1. beryllium-doped tetragonal HfO<sub>2</sub> (space group P42/nmc) with Be on 3.12% of its cation sites and compensating vacancies on 1.56% of its O sites, Hf<sub>31</sub>BeO<sub>63</sub> SQS supercell, one configuration, matched to the polar phase's (001) plane at 0% biaxial strain, own lowest-energy orientation: r2SCAN+rVV10 (remark: this method missed its lab check; the tetragonal cell is distorted, and is tetragonal only on average) energy referenced to the polar Pca21 film 35.1 meV per formula unit
2. a shorted capacitor of wurtzite Al0.67Sc0.33N (0001) between Pt(111) electrodes, 8 cation planes thick, ordered alloy with zigzag chains of the rarer cation, fcc Pt strained to fit the film, single domain, with 1/3 O added for each outermost cation at its top interface, polarized toward the top interface: TASK on r2SCAN+rVV10 geometries (remark: not checked against measurements; an interface reacted) E<sub>z</sub> in the film (+z along the out-of-plane polarization) -4.8 MV/cm
3. aqueous-phase Si–O bond cleavage by H2O in a Si(CH<sub>3</sub>)(OH)<sub>2</sub>-OSiH<sub>3</sub> cluster model of low-k organosilicate glass, no-adduct direct mechanism, +1 explicit H2O, neat water: r2SCAN-D4/SMD//B3LYP-D4 (remark: this method missed its lab check; the change with temperature is unreliable) log10 of the Eyring rate constant per bond (s⁻¹) in pure water at 80 °C -5.6, log10 of the Eyring rate constant per bond (s⁻¹) in pure water at 160 °C -3.7
4. Pca2_1 ZrO<sub>2</sub> (111) slab in vacuum (6 cation layers), polarization along the c axis, 1×2 cell, 2 added OH⁻ ions on the positive face and 2 added H⁺ ions on the negative face, 1 Si_Zr in the 92 Å² cell, dopants in the middle layers: r2SCAN+rVV10 (remark: not checked against measurements; sensitive to the arrangement of H; its sign can depend on which middle layer the dopants took) doping-induced shift of the vacuum level at the positive polar face relative to that at the negative polar face -0.40 eV
5. orthorhombic Si<sub>2</sub>Zr (Cmcm), vacancy-mediated migration of cobalt, substitutional on the Zr site, bound to V_Zr, lattice parameters c < a < b: RPBE on r2SCAN geometries (remark: the same calculation in r2SCAN missed its lab check) extrinsic diffusion activation energy (fixed vacancy concentration) 2.79 eV
6. otherwise H-covered Si(110), band of the Si-Si stretch of SiH3 bonded to Si (mixed with the motion of the slab's own bonds; one mode per cell) at the reacting site after the step Si2H6(g) → SiH3* + SiH3* (at two bonded surface atoms (bare Si and bare Ge)), 1.3 nm² cell: r2SCAN+rVV10 (remark: the product may have lower forms; less sure, as it couples to atoms that were held) harm. freq. 452 1/cm, harmonic wavenumber ν̃ of the deuterated analogue (D instead of H) 448 1/cm
7. clean Ir(111), ordered monolayer of the carboxylic acid C7H6O2 (R-COOH → RCOO* + ½ H2, R = phenyl), 5.24 × 10¹⁴ molecules/cm², 2 per cell: rev-vdW-DF2 (remark: this kind of calculation missed its lab check; such tilts were far too large) mean tilt angle θ of the tails relative to the surface normal 0.0 °
8. amorphous In-Ga-Zn oxide (In:Ga:Zn = 1:3:6), O atom (bonded to 1 Ga and 3 Zn; 3.29 Å from the defect) at an O vacancy holding one H (charge -1; as H on metal; the missing O was bonded to 1 Ga and 3 Zn; nearest metals Zn at 1.9 Å, Zn at 2.0 Å, Ga at 2.1 Å, Zn at 2.7 Å and Ga at 2.8 Å): HSE06 on r2SCAN geometries (remark: such values missed their lab check; a learned potential made the glass; metals trap two of the electrons, and in HSE06 such forms are almost never as stable as charge +1) nuclear quadrupole coupling constant C_Q of ¹⁷O 2.45 MHz
9. Ga,F-codoped polar orthorhombic Hf<sub>0.5</sub>Zr<sub>0.5</sub>O<sub>2</sub> (Pca2₁) with Ga on 3.12% of cation sites and F on 1.56% of anion sites, fully relaxed, single Zr<sub>16</sub>Hf<sub>15</sub>GaO<sub>63</sub>F SQS: GGA-PBEsol (remark: not checked against measurements) ⟨ε<sub>∞</sub>⟩ 5.28
10. zincblende CdTe (F-43m), ruthenium atom occupying a cadmium lattice site (Ru<sub>Cd</sub>), N↑ − N↓ equivalent to 3 μB at q = +1 and 4 μB at q = 0, higher-lying local minimum at q = +1: DD-r2SCAN + one-dimensional multiphonon theory with HSE06 coupling (remark: a lower electronic state was found; from an extrapolated curve; near or past the s-wave limit, so it only shows fast capture; such values missed their lab check badly, and real capture can be far faster) σ<sub>p</sub> (direct multiphonon, 300 K, q = 0) 9.6e-14 cm²
11. PtF<sub>6</sub> on Si-terminated PtSi(011) (cell axes b < a < c) pre-covered with 17.7 Pt/nm², supercell area of 1.58 nm²: rev-vdW-DF2 total net Bader charge summed over the adsorbate atoms -1.33 e, Δφ on adsorption 1.62 eV, top harmonic vibrational frequency of the adsorbed species 618 1/cm
12. polar orthorhombic (Pca21) Hf0.5Zr0.5O2 with Mg on 6.25% of the cation sites and compensating vacancies on 3.12% of the O sites, (001) film at -2% biaxial strain, one quasi-random Hf15Zr15Mg2O62 cell, lowest unconstrained path found for polarization reversal in 32 formula units: HSE06 on r2SCAN+rVV10 geometries calculated E<sub>g</sub> (at the transition state) 5.57 eV
13. amorphous In-Zn oxide (In:Zn = 5:1), O atom (neighbours Zn at 2.07 Å (which has 4 O), In at 2.20 Å (5 O), In at 2.21 Å (6 O), In at 2.27 Å (5 O)), defect-free, quenched sample 3, 1 eV broadening, energy scale calibrated to ZnO's measured peak: r2SCAN with half a core hole (remark: not checked against measurements; a learned potential made the glass) peak absorption cross section at the oxygen K edge (1st peak out of 3) 1.22 Mb, X-ray absorption cross-section σ at the 2nd of 3 O K-edge peaks 1.03 Mb, O K-edge absorption cross section at the 3rd of 3 peaks 0.81 Mb
14. amorphous phase of In-Ga-Zn-O with 3:2:1 cation stoichiometry, O atom (bonded to 3 In at 2.06 to 2.13 Å), pristine structure from quench run 8: HSE06 on r2SCAN geometries (remark: such values missed their lab check; a learned potential made the glass) nuclear quadrupole coupling constant C_Q of ¹⁷O 4.79 MHz
15. amorphous Ga-Zn mixed oxide with a molar Ga-to-Zn ratio of 2:1, O atom (bonded to 3 Ga; 3.51 Å from the defect) at interstitial H (charge +1; as a hydroxyl; nearest metals Ga at 2.3 Å, Ga at 2.4 Å, Ga at 2.6 Å, Zn at 2.6 Å and Zn at 3.0 Å): r²SCAN (remark: such values missed their lab check; a learned potential made the glass) nuclear quadrupole coupling constant C_Q of ¹⁷O 4.48 MHz, quadrupole asymmetry parameter η 0.59
16. free-standing (100)-cut slab of CaF₂-type CeO<sub>2</sub> (Fm-3m) containing 6 cation planes, surface loading of 1 HF for every 29 Å² of each face: r2SCAN+rVV10 (remark: not checked against measurements; sensitive to the arrangement of H; the k-mesh can miss a band edge) VBM depth below the mean vacuum level of the two faces 7.58 eV, depth of the conduction band minimum below the vacuum level, averaged over both faces 5.41 eV, calculated E<sub>g</sub> (counting any surface states) 2.16 eV